Calculated properties

[r2SCAN meta-GGA] tetragonal Zn-Sn compound ZnSn3 [I4/mmm, No. 139]: formation energy per atom = 0.28 eV per atom
[HSE06 hybrid DFT] tetragonal perovskite potassium niobium oxide, uniaxial [001] strain of -1%: lowest Γ-point phonon frequency excluding acoustic modes (imaginary reported as negative) = -140.5 cm⁻¹
[HSE06 hybrid DFT] rhombohedral LuOH [R-3m, No. 166]: C13 = 69.45 GPa, C33 = 189.0 GPa, C44 = 69.10 GPa, Poisson's ratio (Hill) = 0.280, polycrystalline P-wave velocity = 4.815 km s⁻¹, speed of sound (shear waves, polycrystal) = 2.663 km s⁻¹
[r2SCAN meta-GGA] tetragonal Li2InGaSe4 (lithium indium gallium selenide) [I-42m, No. 121]: ρ_calc = 4.352 g cm⁻³, mean nearest-neighbor separation = 2.470 angstrom, cell parameter a = 5.708 angstrom, c-axis lattice parameter = 12.05 angstrom, mean bond length between the Li site and its 4 nearest neighbours = 2.524 angstrom
[RPA@r2SCAN] cubic Zr-Rh-Ni-Ga compound ZrRhNiGa [F-43m, No. 216]: formation energy per atom = -0.68 eV per atom
[HSE12s] orthorhombic Pt-Pd compound PtPd3 [Pmm2, No. 25] (remark: doubtful): volume = 15.0 Å3/atom
[DFT (PBEsol)] orthorhombic Sn2Si2CGe3 [Amm2, No. 38], uniaxial [001] strain of -1.5%: lowest Γ-point phonon frequency excluding acoustic modes (imaginary reported as negative) = 42.02 cm⁻¹
[r2SCAN meta-GGA] orthorhombic CaPbTi2O6 (calcium lead titanium oxide) [Amm2, No. 38] (remark: without LO-TO splitting): ω_max(Γ) = 818 cm⁻¹